compound & space group & functional & density ρ [g/cm³] & cohesion energy [eV per atom] \\
\hline
Zn$_2$(NO$_3$)Cl$_3$ & C2 & r²SCAN+rVV10 & 2.89 & 3.30 \\
SiP$_3$OF$_2$ & P1 & r²SCAN+rVV10 & 2.14 & 4.70 \\